First-principles data

With r2SCAN+rVV10, we obtain for the 121Sb Mössbauer spectrum of LaSb2 in P21/c a mean isomer shift against InSb of -0.47 mm/s.
With r2SCAN meta-GGA, we obtain for 121Sb Mössbauer spectroscopy of Pd₂SrSb₂ in P4/nmm, No. 129 a mean isomer shift against InSb of 0.25 mm/s.